First-principles data

Within DFT-r2SCAN, cubic Mn2NiGe (F-43m) is found to have a L* (CIELAB colour) of 72, an a* of 2, a color parameter b* of -4 and a CIE 1976 a,b chroma of 5. rhombohedral Ir (R-3m) was studied in DFT-r2SCAN, where its L* (CIELAB colour) equals 88, its a* equals 1, its color parameter b* equals 0.00 and its CIE 1976 a,b chroma equals 1. Within DFT-r2SCAN, monoclinic NiIr3 (C2/m) is found to have a L* (CIELAB colour) of 89, an a* of 0.00, a color parameter b* of 3 and a CIE 1976 a,b chroma of 3. tetragonal La2Ni3AgAs4 (P-4m2) was studied in DFT-r2SCAN, where its L* (CIELAB colour) equals 74, its a* equals -3, its color parameter b* equals 4 and its CIE 1976 a,b chroma equals 5.